First-principles data

VSnO4 (Cmmm, no. 65) by PBEsol+SOC -> total magnetic moment per atom 0.17 Bohr magnetons per atom
Fe2Ir5Ni2 (C2/m) by OFR2 (remark: not the ground state) -> total magnetic moment per atom 0.77 Bohr magnetons per atom